DFT results

Co2GaGe (#225), +4.5% (001) biaxial strain
functional: DFT (LDA)
net moment: 0.16 μB per atom

CoNiZn2 (#123)
functional: hybrid DFT (HSE06)
net moment: 0.39 μB per atom

BaOsRuO6 (P312)
functional: DFT (r2SCAN)
remark: doubtful
net moment: 0.00 μB per atom

Tm2In (#194), pressure: 4 GPa
functional: hybrid DFT (HSE06)
remark: doubtful: the cells may be in different spin or electronic states, so their differences needn't come from the stated change
net moment: 1.01 μB per atom

Hf5VPd4 (#65)
functional: BLYP
net moment: 0.12 μB per atom

rhombohedral ErOF
functional: WC
net moment: 1.00 μB per atom

ZrFe4Au (#216)
functional: BEEF-vdW
net moment: 1.41 μB per atom

LaMn2Ge2N (Cmmm), -2% biaxial strain in the (001) plane
functional: hybrid DFT (HSE06)
net moment: 0.00 μB per atom

CaRuO4 (#88), +1% (001) biaxial strain
functional: vdW-DF-cx
net moment: 0.00 μB per atom

Na2AuCoO4 (#8), +1.5% (100) biaxial strain
functional: hybrid DFT (HSE06)
net moment: 0.00 μB per atom

Mg4Mn4Si3Ge (#107), [110] axis strained uniaxially by +0.5%
functional: hybrid DFT (HSE06)
remark: not the ground state
net moment: 1.36 μB per atom

Fe5Ge (#164)
functional: hybrid DFT (HSE06)
net moment: 2.36 μB per atom

WFe2Ni (#123), pressure: 7.5 GPa
functional: WC
net moment: 0.41 μB per atom

VPt3 (Pm-3m)
functional: hybrid DFT (HSE06)
net moment: 0.32 μB per atom
experimental value: saturation moment per atom = 0.0253 μB (Cu3Au type, atomically ordered)

SrEuPt2Ge6 (#38)
functional: PBEsol+U+SOC
net moment: 0.69 μB per atom

NiMoF6 (R-3)
functional: DFT (r2SCAN)
net moment: 0.00 μB per atom

CuAu-I-type IrMn, +5.4% [110]/[001] shear strain
functional: DFT (PBEsol)
net moment: 0.00 μB per atom

CsLiMnTe2 (#119), +1.6% equibiaxial strain in (001), other strain components zero
functional: PBEsol+U
remark: not the ground state
net moment: 1.00 μB per atom

TiMnPt2 (#139)
functional: r2SCAN+rVV10
net moment: 0.98 μB per atom

MnCoRuSn (#47)
functional: AM05
net moment: 1.02 μB per atom

TlCoCl3 (#194), -0.8% (10-10) biaxial strain
functional: hybrid DFT (HSE06)
net moment: 0.60 μB per atom

CuGeF6 (#2), -1% (001) biaxial strain
functional: WC
net moment: 0.12 μB per atom

Cu2CoCrO4 (#12)
functional: DFT (r2SCAN)
net moment: 0.00 μB per atom

MnFeCo6B4 (#38)
functional: hybrid DFT (HSE06)
net moment: 1.22 μB per atom